DFT results

| formula | space group | case | theory | remark | result |
|---|---|---|---|---|---|
| Y2RuNi (110) surface | P4/mmm | 11.9 Å slab | LDA | doubtful | density of states within about 0.2 eV of the Fermi level 0.732 states/eV per atom |
| ordered Si0.5Ge0.5 | Pmmn | Al atom occupying a Si lattice site, 1 of 16 replaced | r²SCAN | - | substitution energy 0.5 eV |
| ordered MnAs0.5Sb0.5 | P-6m2 | - | PBEsol+DMFT | - | largest lasting moment of a d shell in the paramagnet 2.663 μB; largest instantaneous moment of a d shell 3.019 μB |
| MgTaRu2 | Fm-3m | (110) surface, 6.6 Å film | HLE17 | - | calculated band gap 0.0 eV |
| BiGaO3 | R-3 | N atom occupying an O lattice site, 1 of 24 replaced | r2SCAN+D4 | - | net spin moment of the cell 1 μB; largest spin moment on one atom 0.712 μB |
| Hf5Rh4Cu | P4/mmm | - | PET-MAD-S 1.6 (machine-learned potential) | - | lowest optical phonon at the zone centre (negative if imaginary) 31.61 cm⁻¹ |
| ordered Ta0.4Nb0.6Ru | P2/m | - | LDA | - | density of states within about 0.4 eV of the Fermi level 0.624 states/eV per atom |
| K2IrO4 (001) surface | C2/m | 11.6 Å slab | HSE06 | - | largest spin moment on one atom 0.422 μB |